{"compound": "MnIrZnGa", "space_group": "#216", "method": "r2SCAN", "formation energy from the elements [eV per atom]": -0.36}
{"compound": "PrNdO2Br2", "space_group": "#99", "method": "r²SCAN+rVV10", "formation energy from the elements [eV per atom]": -3.20}
{"compound": "Rb2SnBr2Cl4", "space_group": "#139", "method": "r²SCAN+rVV10", "formation energy from the elements [eV per atom]": -1.68}
{"compound": "BaLaZn10", "space_group": "#47", "method": "r2SCAN", "formation energy from the elements [eV per atom]": -0.27}
{"compound": "Pd3S2", "space_group": "#15", "method": "r2SCAN", "formation energy from the elements [eV per atom]": -0.28}
{"compound": "BaBi2S4", "space_group": "#174", "method": "r²SCAN+rVV10", "formation energy from the elements [eV per atom]": -1.08}
{"compound": "SrSc2Ga4", "space_group": "Immm", "method": "r2SCAN", "formation energy from the elements [eV per atom]": -0.56}
{"compound": "La2NiGe2", "space_group": "C2/m", "method": "r2SCAN", "formation energy from the elements [eV per atom]": -0.80}